Simulation summary

Q: What does GGA-PBEsol give for rhombohedral GeSn (R-3m) (remark: doubtful: it includes the strain energy of another functional's geometry)?
A: The formation enthalpy is 0.0 eV per atom.

Task: estimate the PET-MAD-S 1.6 (machine-learned potential) result for orthorhombic In₅P₂Sb₃ (Imm2).
Answer: formation enthalpy -0.3 eV per atom